Simulation summary

We ran vdW-DF-cx on a (001)-oriented orthorhombic SrPdIn surface (Pnma, orthorhombic) (thickness t = 4.2 Å) (remark: doubtful: it includes the strain energy of another functional's geometry) and found that its surface energy is 1.0 J/m².
When the (100) surface of PtIn5 (I4/mcm) (3.5 Å film) is calculated with HSE06 (remark: doubtful: it includes the strain energy of another functional's geometry), the surface energy is 0.6 J/m².
We ran LDA on a (001)-oriented orthorhombic SrAg2GeS4 surface (I222, orthorhombic) (thickness t = 11.4 Å) (remark: doubtful: it includes the strain energy of another functional's geometry) and found that its surface energy is 0.5 J/m².
We ran HSE06 on the (010) surface of Zr2CrN3 (Immm) (9.0 Å film) (remark: doubtful: it includes the strain energy of another functional's geometry) and found that its surface energy is 1.2 J/m².
When the (110) surface of Pd8In (I4/mmm) (11.8 Å film) is calculated with r2SCAN, the surface energy is 1.7 J/m².
We ran r2SCAN on a (100)-oriented tetragonal SrAgTeF surface (P4/nmm, tetragonal) (thickness t = 8.6 Å) and found that its surface energy is 0.6 J/m².
We ran PET-OMAD-S (machine-learned potential) on a (101)-oriented tetragonal V4W3 surface (I4/mmm, tetragonal) (thickness t = 9.1 Å) and found that its surface energy is 3.4 J/m².
We ran PBEsol on a (100)-oriented tetragonal BaIr2Sn2 surface (P4/nmm, tetragonal) (thickness t = 9.1 Å) and found that its surface energy is 1.0 J/m².